A 2D sheet of alpha-tin monoxide (3 layers) was studied in LDA, where its ionization potential equals 4.55 eV. In the lab, SnO (P4/nmm) shows an ionisation energy of 4.65 eV (film, p-type, measured in air, photoelectron spectroscopy in air).
hcp copper(0001) in P63/mmc, hexagonal (8.4 Å film) was studied in PBE, where its work function Φ equals 4.76 eV. In the lab, Cu (Fm-3m) shows a work function of 4.6 eV (approximate value).
Within PBEsol, TaVN2 in Imm2 (remark: doubtful) is found to have a DOS near EF (about ±0.2 eV) of 0.092 states/eV per atom.
As3P(10-11) in R-3m, rhombohedral (21.7 Å film) was studied in PBEsol, where its mean NN distance equals 2.407 angstrom, its slab thickness d between the centres of the outermost atoms equals 18.70 angstrom and its minimum distance between any two atoms equals 2.382 angstrom.